First-principles data

At the HSE06 ΔSCF on r²SCAN+rVV10 geometries level, an O atom (in C7H9O2Si; bonded to H and Si; accepting an H bond from O) of the adsorbed product of the step O-SiPh(OMe)2* + H2O → O-SiPh(OH)(OMe)* + MeOH (earlier: SiPh(OMe)3 binds at O-H and loses OMe as MeOH) on a-SiO2 (4.1 OH/nm²) (coverage 0.69 per nm²) (remark: not checked against measurements; one small patch, and a learned potential made the glass; the surface is metastable, as it has a lower form; the product may have lower forms) shows a core-level O 1s binding-energy shift (relative to O bonded to 2 H in gaseous H2O) of -0.83 eV.
According to ωB97M-V//ωB97X-D3(BJ), the gas-phase dissociative ionization e⁻ + Au(PH3) → Au + PH3⁺ + 2 e⁻ (remark: not checked against measurements) has a thermochemical threshold energy at 0 K of 10.57 eV.
According to ωB97X-D3(BJ), gaseous GaH2Et⁻ (doublet, anion of: ethyldihydridogallium) has a Ga-H distance (center to ligand) of 1.623 Å, a Ga-C distance (center to ligand) of 2.040 Å, a smallest C-Ga-H angle of 110 degrees, a largest C-Ga-H angle of 112 degrees and a H-Ga-H angle of 112 degrees.
At the r²SCAN+rVV10 level, Ir(111) + 3.9 Cl/nm² (adsorbed on the bare surface) (0.76 nm² cell) shows a mean Bader charge before the modification (surface Ir bonded to 1 Cl of the added atoms) of -0.07 e, a mean Bader charge after the modification (surface Ir bonded to 1 Cl of the added atoms) of 0.06 e, a mean length of the intact back bonds to Ir before the modification (surface Ir bonded to 1 Cl of the added atoms) of 2.699 Å and a mean length of the intact back bonds to Ir after the modification (surface Ir bonded to 1 Cl of the added atoms) of 2.705 Å.
According to rev-vdW-DF2 on r²SCAN+rVV10 geometries, the reaction C=C + H2O → C(OH)-CH of one molecule with one C=C bond in hydrogenated amorphous carbon (a-C:H) with 36% H (modelled as C96H54) (at one 1.33 Å bond picked as typical, with the attacked C bonded to 3 C, and the double bond's other C to 3 C at angles of 108° and 125° to the bond) (remark: the same calculation in r2SCAN+rVV10 missed its lab check on reaction energies; the glass is a bond-switching model) has a reaction energy (from the free gas and the empty glass, negative if favourable) of 0.60 eV.
At the r²SCAN + transition-state theory with a kT/h prefactor level, near-interface oxygen vacancy in a-Al2O3/a-InGaZnO4 (1.2 Å into the amorphous Al2O3 from interface 1, total charge +1, reaction: H in the O vacancy → the vacancy + H on a nearby anion) (remark: one path at one site in one model; the products have a lower arrangement; not checked against measurements) shows a log10 of the zero-point-corrected reverse rate per second (at 125 °C) of 4.8 and a log10 of the zero-point-corrected reverse rate per second (at 400 °C) of 8.4.
According to LAK on r²SCAN geometries, SiGe (F-43m) with B on 0.926% of the Si sites (2.2×10²⁰ cm⁻³) (ordered alloy, periodic array of neutral dopants, at the undoped r2SCAN lattice, no spin-orbit coupling) (remark: not checked against measurements) has a calculated band gap of the undoped host of 1.112 eV.
According to PBE0-D3(BJ)//ωB97X-D3(BJ), the gas-phase dissociative ionization e⁻ + Hf(CF3)Cl3 → Hf(CF3)Cl2⁺ (rearranged) + Cl + 2 e⁻ (remark: not checked against measurements) has a thermochemical threshold energy at 0 K of 11.12 eV.
At the binary-encounter-Bethe (BEB) theory on Hartree-Fock orbitals with an ωB97M-V threshold level, gaseous CCl2I2 (name: dichlorodiiodomethane) (remark: not checked against measurements) shows a total electron-impact ionization cross section at 10 eV of 0.135 Å², a total electron-impact ionization cross section at 12 eV of 1.24 Å², a total electron-impact ionization cross section at 15 eV of 3.95 Å², a total electron-impact ionization cross section at 20 eV of 8.26 Å², a total electron-impact ionization cross section at 30 eV of 13.6 Å² and a total electron-impact ionization cross section at 50 eV of 17.3 Å².
At the harmonic transition-state theory on r²SCAN+rVV10//rev-vdW-DF2 level, the reaction Ti(N(CH3)2)(Cp)* → Ti(N(CH3)2)* + (Cp)* on Si-terminated C54-TiSi2(111) (remark: the same calculation in rev-vdW-DF2 missed its lab check on barriers; no saddle, and the path may rise further) shows a log10 of the forward rate constant in s⁻¹ (200 °C) of -6.9, a log10 of the forward rate constant in s⁻¹ (300 °C) of -3.3 and a log10 of the forward rate constant in s⁻¹ (400 °C) of -0.8.
According to detailed balance with unit sticking on optB88-vdW//rev-vdW-DF2, CoCp2 adsorbed on Co(0001) (remark: the same calculation in rev-vdW-DF2 missed its lab check on binding energies) has a log10 of the desorption rate constant in s⁻¹ (200 °C) of 3.3, a log10 of the desorption rate constant in s⁻¹ (300 °C) of 5.7 and a log10 of the desorption rate constant in s⁻¹ (400 °C) of 7.4.
At the transition-state theory on CCSD(T)//ωB97M-V level, the gas-phase reaction RhCl(PF3)2 + H2 → RhH(PF3)2 + HCl (remark: not checked against measurements; the saddle lies below the separated products; oxidative addition wasn't searched) shows a log10 of the rate per molecule in s⁻¹ under 100 Pa of the co-reactant (200 °C) of -1.3, a log10 of the rate per molecule in s⁻¹ under 100 Pa of the co-reactant (300 °C) of 0.4 and a log10 of the rate per molecule in s⁻¹ under 100 Pa of the co-reactant (400 °C) of 1.6.
At the optB88-vdW//rev-vdW-DF2 level, the reaction MoO(Cp)* → Mo(Cp)* + O* on Mo(110) (remark: the same calculation in rev-vdW-DF2 missed its lab check; the barrier may be too low, as DFT didn't follow the whole path) shows an activation barrier from the adsorbed reactant of 0.60 eV.
At the r²SCAN+rVV10//rev-vdW-DF2 level, SiH4 adsorbed on Si/Ti-terminated Ti5Si3(0001) (remark: the same calculation in rev-vdW-DF2 missed its lab check; run without spin, with rev-vdW-DF2's change with spin added; the program warned about an electronic state) shows an adsorption energy (negative if bound) of -2.57 eV.
At the rev-vdW-DF2 level, C2H2* → 2 CH* on Si-terminated Mo5Si3(110) (remark: this method missed its lab check) shows an activation barrier from the adsorbed reactant of 1.57 eV and an energy of the transition state relative to the gas-phase reactant of -1.15 eV.
According to optB88-vdW//rev-vdW-DF2, *C2H4 + *O → *CH2CH + *OH on Rh(211) (remark: not checked against measurements) has a reaction energy (each species adsorbed separately) of -0.12 eV.
According to r²SCAN, an O atom (bonded to 3 In and 1 Zn; 3.78 Å from the defect) at an O vacancy (charge +2; the missing O was bonded to 3 In and 1 Zn; nearest metals In at 2.2 Å, In at 2.4 Å, In at 2.8 Å, In at 3.3 Å and Zn at 3.5 Å) in amorphous InGaZnO4 of low density (5.53 g/cm³) (remark: not checked against measurements; a learned potential made the glass; includes a lasting rearrangement of the glass; without the cell's charged background, about 0.2 eV higher per unit of positive charge; with the core hole its sign may differ) has an initial-state O 1s binding-energy shift (relative to its element's mean in the defect-free film) of 0.31 eV and an initial-state O 1s binding-energy shift (relative to the same atom without the defect) of 0.07 eV.
According to r²SCAN, an In atom (neighbours O at 2.13, 2.16, 2.24, 2.26 and 2.28 Å; H at 1.84 Å; nearest metal Ga at 3.01 Å; 1.84 Å from the defect) at an O vacancy holding one H (charge 0; as H on metal; the missing O was bonded to 3 In; nearest metals In at 2.0 Å, In at 2.1 Å, In at 2.1 Å, Ga at 3.5 Å and In at 3.8 Å) in amorphous indium gallium zinc oxide with an atomic ratio of In:Ga:Zn = 3:1:1 (remark: not checked against measurements; a learned potential made the glass; it may ionize in a larger cell; this method's Ga and In couplings were 30 to 70% too small in two measured radicals; the isotropic part lacks core polarization; this form is never the stable one in HSE06) has an isotropic ¹¹⁵In hyperfine coupling of 128 MHz, a principal ¹¹⁵In hyperfine value (smallest in size) of 118 MHz, a principal ¹¹⁵In hyperfine value (middle in size) of 120 MHz and a principal ¹¹⁵In hyperfine value (largest in size) of 148 MHz.
At the scalar-relativistic r²SCAN level, an isolated neutral F–Xe atom pair (lowest electronic state found) shows an energy of the next electron configuration found above the lowest (0.3 Å apart) of 0.57 eV, an energy of the next electron configuration found above the lowest (0.4 Å apart) of 0.01 eV, an energy of the next electron configuration found above the lowest (0.45 Å apart) of 0.03 eV and an energy of the next electron configuration found above the lowest (0.5 Å apart) of 0.34 eV.
According to binary-encounter-Bethe (BEB) theory on Hartree-Fock orbitals with an ωB97M-V threshold, gaseous RuEt (name: ethylruthenium) (remark: not checked against measurements; Hartree-Fock's electronic state may differ from DFT's; a species has a lower, rearranged form) has a total electron-impact ionization cross section at 8 eV of 0.123 Å², a total electron-impact ionization cross section at 10 eV of 0.592 Å², a total electron-impact ionization cross section at 12 eV of 1.38 Å², a total electron-impact ionization cross section at 15 eV of 2.95 Å², a total electron-impact ionization cross section at 20 eV of 5.68 Å² and a total electron-impact ionization cross section at 30 eV of 9.16 Å².
At the PBEsol ΔSCF on r²SCAN+rVV10 geometries level, a C atom (bonded to 3 H and Si; one of 3 alike) of intact adsorbed SiMe3(NMe2) on bare TiN(100) surface (coverage 0.86 per nm²) (remark: not checked against measurements; the hole is probably overscreened in this small cell) shows a core-level C 1s binding-energy shift (relative to C bonded to 3 H and Si in gaseous SiMe3(NMe2), after adding the adsorbate-free surface's work function) of -1.30 eV.
According to transition-state theory on r²SCAN+rVV10, the reaction Hf(NMe2)4 → Hf(NMe2)3* + NMe2* (Hf(NMe2)4 = tetrakis(dimethylamido)hafnium) at a full inhibitor layer of diethyl sulfide (bound by Et2S → C2H5S* + C2H5*; 2.5 per nm²), less one molecule per cell, on clean Ru(0001) (1.57 nm² cell, gas at 10 Pa) (remark: not checked against measurements; the inhibitors move aside, over an unknown barrier; the top may be a constrained point on the way into the layer; with estimated vibrations) has a log10 of the prefactor of the reaction from the adsorbed state in s⁻¹ (250 °C) of 8.6 and a log10 of the rate constant of the reaction from the adsorbed state in s⁻¹ (250 °C) of 5.9.
At the one-shot HSE06 on r²SCAN+rVV10 orbitals and geometries level, a polar o-phase (Pca21) ZrO2 (110) film with 8 layers of metal ions and vacuum on both sides (polar axis c, with 4 H2O taken up on each face per 37 Å² cell) (remark: not checked against measurements) shows an energy relative to the bulk monoclinic (P21/c) phase and free H2O at 0 K of -78.0 meV per cation and an energy of the crystal that it was cut from relative to the bulk monoclinic (P21/c) phase of 62.4 meV per cation.
At the ωB97M-V//PBE0-D3(BJ) level, the gas-phase reaction TeHBr → TeH + Br (remark: spin-orbit coupling is treated only roughly) shows a bond dissociation enthalpy at 298 K of 189.7 kJ/mol, a Gibbs energy of reaction at 298 K and 1 bar of 159 kJ/mol, a Gibbs energy of reaction at 500 K and 1 bar of 138 kJ/mol and a Gibbs energy of reaction at 700 K and 1 bar of 116 kJ/mol.